Computed values

* PtNiGeSi (Pm): PET-MAD-S 1.6 (machine-learned potential) V/N 14.2 Å³ per atom